Computed values

CsKH2I4 (I422); LDA; mean electronic dielectric constant ε∞: 3.389; static refractive index n(0) averaged over directions: 1.841; birefringence (ne − no): -0.259
ZnGa2SeSTe2 (P1); r2SCAN+D3(BJ)-ATM; mean electronic dielectric constant ε∞: 7.628; static refractive index n(0) averaged over directions: 2.762
Ba2CaSnS4 (P2/m); r2SCAN; mean electronic dielectric constant ε∞: 5.942; static refractive index n(0) averaged over directions: 2.438
Ca2Ga4Se5S3 (P1); r2SCAN; mean electronic dielectric constant ε∞: 5.791; static refractive index n(0) averaged over directions: 2.406
RbNaPtC2 (P3m1); r2SCAN (remark: doubtful); mean electronic dielectric constant ε∞: 8.582; static refractive index n(0) averaged over directions: 2.929
CdHgZn2S4 (Cm), uniaxially strained by -0.75% along [010]; PBEsol (remark: doubtful); mean electronic dielectric constant ε∞: 7.033; static refractive index n(0) averaged over directions: 2.652
BaWSe4 (I41/a); PBEsol (remark: doubtful); mean electronic dielectric constant ε∞: 7.638; static refractive index n(0) averaged over directions: 2.764
BaSrSb2O4Cl2 (Amm2); PBEsol; mean electronic dielectric constant ε∞: 4.209; static refractive index n(0) averaged over directions: 2.052